First-principles data

Crystal  Space group  System  Method  Remark  Mean electron effective mass [electron masses]
Mg2Cd3SSe4  R3m  -  HISS  -  0.17
Bi4Sb2S2Te7  P1  -  r2SCAN+D3(BJ)  -  0.15
cubic TaIrGe  F-43m, no. 216  -  LDA  -  0.27
monoclinic CaPb2SnTe4  P2/m, no. 10  -  GGA-PBEsol  doubtful  0.12
tetragonal Cs2NbSeCl5  I4mm, no. 107  -  LDA  -  2.18
orthorhombic AgHS  Aem2, no. 39  -  HISS  -  0.57
monoclinic LaY3O6  Cm, no. 8  -  HSE  -  1.25
monoclinic Pb6Sn2Te5S3  Cm, no. 8  -  r²SCAN  -  0.22
orthorhombic InAl2PSb2  Imm2, no. 44  -  HSE  -  0.21
rhombohedral SiC  R3m, no. 160  atomically thin sheet, 2 layers  TASK  -  0.44
monoclinic Bi2Sb4S4Te5  Cm, no. 8  atomically thin sheet, 2 layers  rVV10  -  0.12
CaYPS  R3m  -  r²SCAN  doubtful  0.32
Cs2BaCd2O4  C2/m  -  GGA-PBEsol  -  0.38
rhombohedral Ba2SrLa4O9  R3, no. 146  -  GGA-PBEsol  -  0.56
GeHfO3  R3m  -  EV93  -  0.76
orthorhombic SrCaGeO4  Cmcm, no. 63  -  GGA-PBEsol  doubtful: it relaxed to a cell whose proportions differ from the given one's by over 8%  0.41
rhombohedral Th2S2SeH2  R-3m, no. 166  atomically thin sheet, 3 layers  TASK  -  0.83
monoclinic HfZr3S8  P2/m, no. 10  atomically thin sheet, 1 layer  GGA-PBEsol  doubtful  0.48
tetragonal Tl2SeI4  I4/mmm, no. 139  -  LDA  -  0.46
monoclinic W2S3Te  P2/m, no. 10  atomically thin sheet, 2 layers  HISS  -  0.53
monoclinic Na3CrSiCO7  P21/m, no. 11  -  r2SCAN+rVV10  -  2.82
rhombohedral Sc5CuSe6S2  R3m, no. 160  -  r²SCAN  doubtful: the result may have an error that comes from the set-up or the analysis  0.76
monoclinic Pt4SeS7  Pm, no. 6  -  r2SCAN+D3(BJ)  doubtful  0.49
BaAlNbO5  C2/c  -  r²SCAN  doubtful  1.57